Simulation summary

CaAu5 [F-43m] by r2SCAN-L → calculated band gap 0.00 eV; vs experiment: band gap 0 eV (AuBe5 type, a metal, no gap)
SrZnCdF6 [P312], +2% biaxial strain parallel to (0001), zero out-of-plane strain by r2SCAN+D4 → ⟨ε_∞⟩ 2.184, long-wavelength index of refraction (isotropic average) 1.478, birefringence (n_e − n_o) -0.045
Cu2AgAl3O6 [C2/m] by GGA-PBEsol → polycrystalline shear wave velocity 3.716 km s⁻¹, Debye temperature from elastic constants 569.5 K
NiZnSn2O6 [R3] by SevenNet-l3i5 (machine-learned potential) → softest optical mode frequency at q = 0 (negative if unstable) 109.4 1/cm